DFT results

Within DFT (PBEsol), a (010)-oriented surface of Al₄CuRu₄Nb (space group Amm2, orthorhombic) (thickness t = 6.3 Å) is found to have a surface energy of 2.33 J/m2. Within r2SCAN meta-GGA, the (110) surface of In2GaTe3 (space group I4/mmm) (6.1 Å film) is found to have a surface energy of 0.14 J/m2. Within r2SCAN+rVV10, a (100)-oriented surface of inverse perovskite Ba₃GeO (space group Pnma, orthorhombic) (thickness t = 15.1 Å) is found to have a surface energy of 0.58 J/m2. The (110) surface of HfZrRuRh (space group F-43m) (9.1 Å film) was studied in MACE-MPA-0 (machine-learned potential), where its surface energy equals 1.60 J/m2. Within TM, a (112̄0)-oriented surface of Cu₂NiCo (space group R3̄m, rhombohedral) (thickness t = 7.4 Å) (remark: doubtful: it includes the strain energy of another functional's geometry) is found to have a surface energy of 2.68 J/m2. A (001)-oriented surface of Pd₈BaP₂ (space group C2/m, monoclinic) (thickness t = 15.0 Å) was studied in HSE06 hybrid DFT (remark: doubtful: it includes the strain energy of another functional's geometry), where its surface energy equals 1.03 J/m2. Within PET-MAD-S 1.6 (machine-learned potential), a (001)-oriented surface of Zn₄Ag (space group C2/m, monoclinic) (thickness t = 5.5 Å) is found to have a surface energy of 0.98 J/m2. Within PET-MAD-S 1.6 (machine-learned potential), a (001)-oriented surface of Au₂Nb (space group Cmcm, orthorhombic) (thickness t = 9.6 Å) (remark: doubtful: the cells may differ in a second way, such as a distortion that only some of them made, so their differences needn't come from the stated change) is found to have a surface energy of 1.18 J/m2. A (110)-oriented surface of In₂Ba₃Ge₄ (space group C2/m, monoclinic) (thickness t = 8.4 Å) was studied in PBEsol+D3 (remark: doubtful: it includes the strain energy of another functional's geometry), where its surface energy equals 0.80 J/m2. Within HISS, a (101)-oriented surface of Mo₄Ta₅Hf (space group P4/mmm, tetragonal) (thickness t = 12.6 Å) (remark: doubtful: it includes the strain energy of another functional's geometry) is found to have a surface energy of 3.10 J/m2. A (001)-oriented surface of AuKS₃ (space group C2/c, monoclinic) (thickness t = 10.3 Å) was studied in PET-OMat-S (machine-learned potential), where its surface energy equals 0.04 J/m2. The (110) surface of In3Se4 (space group C2/m) (3.8 Å film) was studied in r2SCAN meta-GGA, where its surface energy equals 0.24 J/m2. Within DFT (PBEsol), the (11-20) surface of LiBC (space group P63/mmc) (8.2 Å film) is found to have a surface energy of 2.95 J/m2. A (100)-oriented surface of FeNb₂Ta₃ (space group Cmmm, orthorhombic) (thickness t = 9.0 Å) was studied in HSE06 hybrid DFT (remark: doubtful: it includes the strain energy of another functional's geometry), where its surface energy equals 2.29 J/m2. Within DFT (PBEsol), a (110)-oriented surface of HgCu₂GeS₂Te₂ (space group Fmm2, orthorhombic) (thickness t = 5.8 Å) is found to have a surface energy of 0.30 J/m2. A (101̄1)-oriented surface of Sn₄Ti₇ (space group R3̄m, rhombohedral) (thickness t = 4.8 Å) was studied in r2SCAN+D3(BJ)-ATM, where its surface energy equals 1.78 J/m2. Within r2SCAN meta-GGA, the (100) surface of CaIrSn (space group P4/nmm) (11.0 Å film) is found to have a surface energy of 0.93 J/m2. Within MS0, a (112̄0)-oriented surface of Al₄AgCo₂ (space group R3̄m, rhombohedral) (thickness t = 4.2 Å) (remark: doubtful: it includes the strain energy of another functional's geometry) is found to have a surface energy of 1.49 J/m2. Within TM, a (0001)-oriented surface of RhIr₂ (space group P3̄m1, trigonal) (thickness t = 6.6 Å) (remark: doubtful: it includes the strain energy of another functional's geometry) is found to have a surface energy of 2.90 J/m2. The (110) surface of Ti8C2N3 (space group C2/m) (10.2 Å film) was studied in HSE06 hybrid DFT (remark: doubtful: it includes the strain energy of another functional's geometry), where its surface energy equals 2.57 J/m2. The (010) surface of HfTi2N2 (space group Immm) (8.2 Å film) was studied in HSE06 hybrid DFT (remark: doubtful: it includes the strain energy of another functional's geometry), where its surface energy equals 1.95 J/m2. Within r2SCAN meta-GGA, a (110)-oriented surface of RhIrTi₄ (space group P4/mmm, tetragonal) (thickness t = 8.6 Å) is found to have a surface energy of 2.28 J/m2. A (100)-oriented surface of SnSe₃ (space group P2₁/m, monoclinic) (thickness t = 11.2 Å) was studied in PET-MAD-S 1.6 (machine-learned potential), where its surface energy equals 0.13 J/m2. Within r2SCAN meta-GGA, a (001)-oriented surface of thallium triiodide (TlI₃) (space group Pnma, orthorhombic) (thickness t = 19.1 Å) is found to have a surface energy of 0.08 J/m2.